{"formula": "PtSCl2", "sg": "#2", "case": "(100)-plane biaxial strain: -2.4%", "xc": "r2SCAN+rVV10", "energy relative to the unstrained cell [meV/atom]": 2.675, "mean in-plane stress, positive in tension [GPa]": -0.716}
{"formula": "La3Y2LuO9", "sg": "P3m1", "case": "-2.25% biaxial strain in the (10-10) plane", "xc": "GGA-PBEsol", "energy relative to the unstrained cell [meV/atom]": 5.072, "mean in-plane stress, positive in tension [GPa]": -2.463}
{"formula": "NiVO4", "sg": "#12", "case": "under uniaxial strain of +3% in the [010] direction, other dimensions fixed", "xc": "GGA-PBEsol", "remark": "doubtful", "energy relative to the unstrained cell [meV/atom]": 8.889, "uniaxial stress, positive in tension [GPa]": 8.175}
{"formula": "BN", "sg": "F-43m", "case": "+2% biaxial strain in the (111) plane", "xc": "DFT-LDA", "energy relative to the unstrained cell [meV/atom]": 14.88, "mean in-plane stress, positive in tension [GPa]": 20.14}
{"formula": "ScInSi2O7", "sg": "Imma", "case": "-3% biaxial strain in the (001) plane", "xc": "r2SCAN meta-GGA", "energy relative to the unstrained cell [meV/atom]": 32.20, "mean in-plane stress, positive in tension [GPa]": -18.68}
{"formula": "CuBC4N4", "sg": "#215", "case": "(110)-plane biaxial strain: -1%", "xc": "GGA-PBEsol", "energy relative to the unstrained cell [meV/atom]": 0.540, "mean in-plane stress, positive in tension [GPa]": -0.474}
{"formula": "Pb2Se3", "sg": "R-3c", "case": "-1% biaxial strain in the (0001) plane", "xc": "GFN1-xTB (tight binding)", "energy relative to the unstrained cell [meV/atom]": 1.006, "mean in-plane stress, positive in tension [GPa]": -0.694}
{"formula": "C22H14N2O2S", "sg": "C2/c", "case": "+1.6% biaxial strain in the (100) plane, other dimensions held", "xc": "r2SCAN+D3(BJ)", "energy relative to the unstrained cell [meV/atom]": 0.358, "mean in-plane stress, positive in tension [GPa]": 0.346}
{"formula": "Ni3Fe", "sg": "#59", "case": "(001) in-plane biaxial strain of -3%, no out-of-plane cell relaxation", "xc": "SevenNet-0 (machine-learned potential)", "energy relative to the unstrained cell [meV/atom]": 24.09, "mean in-plane stress, positive in tension [GPa]": -12.83}
{"formula": "Hg2Zn3Te5", "sg": "I-4m2", "case": "+1.5% biaxial strain in the (001) plane", "xc": "SevenNet-l3i5 (machine-learned potential)", "energy relative to the unstrained cell [meV/atom]": 1.833, "mean in-plane stress, positive in tension [GPa]": 0.602}
{"formula": "BaSrNb4O12", "sg": "#10", "case": "(100)-plane biaxial strain: -1.2%", "xc": "GGA-PBEsol", "energy relative to the unstrained cell [meV/atom]": 2.162, "mean in-plane stress, positive in tension [GPa]": -2.040}
{"formula": "La3CuSnSe7", "sg": "#173", "case": "(0001) in-plane biaxial strain of +2%, no out-of-plane cell relaxation", "xc": "r2SCAN meta-GGA", "energy relative to the unstrained cell [meV/atom]": 7.643, "mean in-plane stress, positive in tension [GPa]": 2.273}